Calculated properties

formula & symmetry & functional & remark & E$_f$ [eV per atom] \\
\hline
tetragonal RuMn & P4/mmm, no. 123 & RPA@PBEsol & doubtful: it includes the strain energy of another functional's geometry & 0.02 \\
orthorhombic Ru$_2$Sn$_3$Pb & Fmm2, no. 42 & optB86b-vdW & - & -0.06 \\